First-principles data

one Ru adatom on strained Mo(110) (ε_xx = ε_yy = +1.5%) by r²SCAN+rVV10 -> adatom–Mo bond length (shortest) at the lowest-barrier diffusion transition state 2.32 angstrom, vertical distance above the clean surface's outermost atom at the saddle of the minimum-barrier hop 1.78 angstrom, q_Bader(TS), lowest-barrier hop -0.57 e, absolute Hirshfeld spin moment of the adatom at the saddle point of the easiest hop 0.36 μ_B